Simulation summary

formula	space group	method	result
Cl1 O3 Sc1 Sr2	No. 129	r²SCAN	static relative permittivity 25.8
H4 N1 O7 V3	No. 2	r2SCAN+U+rVV10 and HSE06	clamped-ion dielectric permittivity ε(∞) 4.38; ionic permittivity 7.62; optical index n 2.09; birefringence 0.322; reflectance R (hν < Eg) 0.125; electronic polarizability 18.3 Å³ per formula unit